DFT results

* 4H-SiC (P63mc), As on Si's site next to B on C's site, 4H polytype, charge +1, spin 1/2, on the quasi-cubic site of C and the quasi-cubic site of Si, about C1 symmetry, nucleus: Si with 3 C at 1.87 to 1.90 Å and 1 B at 2.00 Å, 2.0 Å from the atom with the most spin: hybrid DFT (HSE06) (remark: probably depends on the cell's size; the isotropic part lacks core polarization) ²⁹Si A-tensor principal component of least magnitude 14.2 MHz, ²⁹Si A-tensor principal component of second-largest magnitude 15.8 MHz, silicon-29 hyperfine interaction along the principal axis of strongest coupling -33.0 MHz
* zircon-type ZrSiO4, phosphorus replacing silicon next to the zirconium vacancy, charge 0, spin 1/2, about C1 symmetry, nucleus: Si with 4 O at 1.60 to 1.70 Å, 1.7 Å from the atom with the most spin: hybrid DFT (HSE06) (remark: this charge is never the stable one; the isotropic part lacks core polarization) ²⁹Si A-tensor principal component of least magnitude 30.9 MHz, ²⁹Si A-tensor principal component of second-largest magnitude 33.6 MHz, silicon-29 hyperfine interaction along the principal axis of strongest coupling 34.4 MHz
* diamond cubic Si (No. 227), substitutional gold dopant next to a substitutional gallium dopant, charge -1, spin 1/2, about Cs symmetry, nucleus: Si with 4 Si at 2.32 to 2.36 Å, 4.69 Å from the atom with the most spin, mean of 2 alike: hybrid DFT (HSE06) (remark: the isotropic part lacks core polarization) ²⁹Si A-tensor principal component of least magnitude -11.4 MHz, ²⁹Si A-tensor principal component of second-largest magnitude -11.4 MHz, silicon-29 hyperfine interaction along the principal axis of strongest coupling -18.9 MHz
* beta-Si3N4, mercury replacing silicon, charge +1, spin 3/2, about C1 symmetry, nucleus: Si with 4 N at 1.71 to 1.74 Å, 1.74 Å from the atom with the most spin, the higher in isotropic coupling's size of 2 such: hybrid DFT (HSE06) (remark: the ground state is unsure; the isotropic part lacks core polarization) ²⁹Si A-tensor principal component of least magnitude 9.52 MHz, ²⁹Si A-tensor principal component of second-largest magnitude 9.80 MHz, silicon-29 hyperfine interaction along the principal axis of strongest coupling 10.0 MHz